Simulation summary

LaYP2 (P4/mmm, #123) by LDA → density of states within about 0.4 eV of the Fermi level 0.141 states/eV per atom
ZrPt6Zn5 (C2/m) by PBEsol → density of states within about 0.4 eV of the Fermi level 0.255 states/eV per atom
InGa4PSb4 (R3m, #160) by r²SCAN+SOC → density of states within about 0.4 eV of the Fermi level 0.050 states/eV per atom
NiSnSb (Pmn21, #31), Pd substitutional on Ni, 1 of 8 replaced by r2SCAN → density of states within about 0.4 eV of the Fermi level 0.336 states/eV per atom